Computed values

1. gaseous HfCpH3, name: (cyclopentadienyl)trihydridohafnium: ωB97X-D3(BJ) maximum H-Hf-H angle 110 °